DFT results

GGA-PBEsol predicts that neutral antisite Ge on the Au sublattice in monoclinic Ba3Au2Ge4 in C2/m (27-atom cell) has a mean density of states in a window of roughly ±0.4 eV centred on E_F of 0.475 states/eV per atom.
optB88-vdW gives tetragonal Ba2AgIn3Sn4 in P-4m2 a mean density of states in a window of roughly ±0.4 eV centred on E_F of 0.384 states/eV per atom.
HISS predicts that Hf at the Ti position in trigonal TiTa5Al2C4 in P3m1 (1 in 4) (remark: doubtful: the cell isn't fully relaxed) has a mean density of states in a window of roughly ±0.4 eV centred on E_F of 0.206 states/eV per atom.
r²SCAN predicts that a neutral Co vacancy in Ru2CoNi2Al5 in P4mm (40-atom cell) has a mean density of states in a window of roughly ±0.4 eV centred on E_F of 0.394 states/eV per atom, a spin polarization near E_F of 3.61 %, a net spin magnetization integrated over the cell of 1.142 μ_B and a max. atomic spin moment m_s of 0.793 μ_B.
LAK predicts that Ti4C2AsSe in P-6m2 has a mean density of states in a window of roughly ±0.4 eV centred on E_F of 0.434 states/eV per atom.
LDA gives rhombohedral V2O3 a mean density of states in a window of roughly ±0.4 eV centred on E_F of 0.826 states/eV per atom, a spin polarization near E_F of 48.29 % and a max. atomic spin moment m_s of 1.283 μ_B. Experimentally, it has an ordered moment of 1.2 μB (for V).
MGGAC gives Br at the Te position (next to 1 Mo and 2 Ta) in triclinic TaMo3Se6Te2 in P1 (1 in 4) a mean density of states in a window of roughly ±0.4 eV centred on E_F of 0.218 states/eV per atom.
SOGGA predicts that Y substituting for Hf in Hf2Ge in I4/mcm (1 in 16) has a mean density of states in a window of roughly ±0.4 eV centred on E_F of 0.528 states/eV per atom.
SCAN+rVV10 gives a neutral missing Ca atom in tetragonal CaFeB in P4/nmm (24-atom cell) a mean density of states in a window of roughly ±0.4 eV centred on E_F of 0.495 states/eV per atom, a spin polarization near E_F of -39.69 %, a net spin magnetization integrated over the cell of 9.941 μ_B and a max. atomic spin moment m_s of 1.482 μ_B.
LDA (VWN) gives Ru at the Co position (site 4 of 7) in trigonal Co7Ni2Cu in P3m1 (14.3% Ru) a mean density of states in a window of roughly ±0.4 eV centred on E_F of 1.136 states/eV per atom, a spin polarization near E_F of -41.17 %, a net spin magnetization integrated over the cell of 10.29 μ_B and a max. atomic spin moment m_s of 1.664 μ_B.
HSE predicts that a neutral Ti vacancy in Ti2PtPd in Cmmm (32-atom cell) has a mean density of states in a window of roughly ±0.4 eV centred on E_F of 0.793 states/eV per atom.
GFN1-xTB (tight binding) gives monoclinic GeSiC3 in Cm a mean density of states in a window of roughly ±0.4 eV centred on E_F of 0.076 states/eV per atom.
r2SCAN+D3(BJ) predicts that Magnéli phase Ti6O11 has a mean density of states in a window of roughly ±0.4 eV centred on E_F of 0.428 states/eV per atom, a spin polarization near E_F of 52.36 % and a max. atomic spin moment m_s of 0.389 μ_B.
HSE predicts that rhombohedral Mg3Zr2 in R-3m has a mean density of states in a window of roughly ±0.4 eV centred on E_F of 0.527 states/eV per atom, a VRH shear modulus G of 25.22 GPa, an E_Hill of 65.70 GPa, a C11 of 119.2 GPa, a C12 of 32.94 GPa and a C13 of 17.66 GPa.
r²SCAN gives a neutral Mg vacancy in SrMg2ScAu4 in R-3m (32-atom cell) a mean density of states in a window of roughly ±0.4 eV centred on E_F of 0.529 states/eV per atom.
TM predicts that a neutral missing Ti atom in trigonal ordered Zr0.5Ti0.5NbN2 in P3m1 (32-atom cell) has a mean density of states in a window of roughly ±0.4 eV centred on E_F of 0.337 states/eV per atom.